{"compound": "Cs2Sn(NH2)6", "space_group": "P-3", "method": "r2SCAN and r2SCAN+rVV10", "optical permittivity ε_opt": 3.08, "ionic dielectric constant": 3.21, "optical refractive index": 1.75, "birefringence": 0.057, "optical reflectivity at photon energies below E_g": 0.075, "electronic dipole polarizability [Å³ per formula unit]": 22.2}
{"compound": "BaV(PO4)2", "space_group": "C2/m", "method": "r2SCAN+U and HSE06", "optical permittivity ε_opt": 3.28, "ionic dielectric constant": 8.60, "optical refractive index": 1.81, "birefringence": 0.124, "optical reflectivity at photon energies below E_g": 0.083, "electronic dipole polarizability [Å³ per formula unit]": 16.8}
{"compound": "BiWSbO6", "space_group": "C2", "method": "r²SCAN", "optical permittivity ε_opt": 5.28, "ionic dielectric constant": 17.9, "optical refractive index": 2.30, "birefringence": 0.070, "optical reflectivity at photon energies below E_g": 0.155, "electronic dipole polarizability [Å³ per formula unit]": 17.9}
{"compound": "CuLa3O2S3", "space_group": "Pnma", "method": "HSE06", "optical permittivity ε_opt": 6.19, "optical refractive index": 2.49, "birefringence": 0.053, "optical reflectivity at photon energies below E_g": 0.182, "electronic dipole polarizability [Å³ per formula unit]": 26.3}